Simulation summary

rev-vdW-DF2 predicts that FeVN$_2$Cl$_2$ [P$\bar{6}$m2] has a lattice constant a of 3.172 Å and a lattice constant c of 10.54 Å.
DFT (PBEsol) predicts that an As dopant on a P site (next to 6 Mn and 3 Ni) in MnNiP [P$\bar{6}$2m] (1 out of 9) has a lattice constant a of 5.812 Å, a lattice constant c of 3.410 Å, a mean distance from the doped site to its 9 nearest neighbours of 2.431 Å and a change in volume per atom of 1.331 %.
DFT (PBEsol) predicts that a Ga dopant on a Si site in α-hexacelsian (barium aluminosilicate) (1 out of 6) has a lattice constant a of 5.340 Å, a lattice constant c of 7.867 Å, a mean distance from the doped site to its 4 nearest neighbours of 1.821 Å and a change in volume per atom of 1.746 %.
DFT (PBE) predicts that cubic lanthanum trihydride has a lattice constant a of 5.563 Å, a density of 5.476 g/cm³, a mean distance to the nearest neighbour of 2.409 Å and a shortest distance between two atoms of 2.409 Å. Experiment gives it a = 5.6 Å (BiF3 type (D03)) and a density of 5.14 g/cm³ (powder).
DFT (PBEsol) gives ordered PtPdGe$_{0.5}$Si$_{1.5}$ [Pm] (-1.6% biaxial strain in the (001) plane, indexed on the ordered cell) a lattice constant a of 5.511 Å, a lattice constant b of 3.520 Å and a lattice constant c of 6.122 Å.
DFT (PBE) gives Sn substituting for Ga (next to 4 P) in InGaPSb [P3m1] (12.5% Sn) a lattice constant a of 4.330 Å, a lattice constant c of 14.13 Å, a mean distance from the doped site to its 4 nearest neighbours of 2.704 Å and a change in volume per atom of 1.643 %.
DFT (PBEsol) gives Si$_6$CN$_7$ [Pm] (well-separated dopants) a lattice constant a of 7.665 Å, a lattice constant b of 5.895 Å, a lattice constant c of 7.658 Å and a shortest distance between the two C atoms of 5.123 Å.
DFT (PBEsol) predicts that an Al dopant on a Li site (site 6 of 6) in Li$_6$CdTl$_5$ [P3m1] (x_Al = 16.7%) has a lattice constant a of 4.752 Å, a lattice constant c of 12.48 Å, a mean distance from the doped site to its 8 nearest neighbours of 2.981 Å and a change in volume per atom of 0.957 %.